Computed values

| crystal | space group | theory | calculated minimum vertical gap between the valence and conduction bands [eV] |
|---|---|---|---|
| CaGeP2S6 | Pc | HSE06 hybrid DFT | 3.13 |
| Na2LiAlF6 | P-1 | r2SCAN+rVV10 | 8.07 |